Calculated properties

r²SCAN gives intermetallic MoIrPt2 (C2/m, #12) a density ρ of 18.82 g/cm^3, an E_coh of 6.29 eV/atom and a total density of states (TDOS) at EF of 0.628 per eV per atom.
r²SCAN+U predicts that MgFe2O3 (magnesium iron oxide) (C2/c, #15) has a density ρ of 5.11 g/cm^3 and a decomposition energy ΔEd (compound minus competing phases) of 18 meV atom⁻¹.
r²SCAN predicts that Sr10Al4Si6O (Immm) has a density ρ of 3.26 g/cm^3, a decomposition energy ΔEd (compound minus competing phases) of 11 meV atom⁻¹, an E_coh of 3.73 eV/atom and a total density of states (TDOS) at EF of 0.16 per eV per atom.
r²SCAN+rVV10 gives GdIn6GaSe20 (gadolinium indium gallium selenide) (P2, #3) a density ρ of 5.21 g/cm^3, a decomposition energy ΔEd (compound minus competing phases) of 84 meV atom⁻¹ and an E_coh of 3.30 eV/atom.